{"compound": "Ge(001) 2×1 surface without co-adsorbates", "system": "reaction SiCl2* → SiCl* + Cl* (decomposition of an adsorbed fragment; the group's Cl moves to a surface Ge atom that is bonded to its site) bridging neighbouring atoms of two dimers in one row (Ge and Ge), 2.56 nm² simulation cell", "method": "r²SCAN+rVV10", "R(Cl-Ge) in the transition-state geometry, new bond [Å]": 2.33, "R(Si-Cl) in the transition-state geometry, bond broken [Å]": 2.84, "lower bound on ν_imag at the transition state [cm^-1]": 102}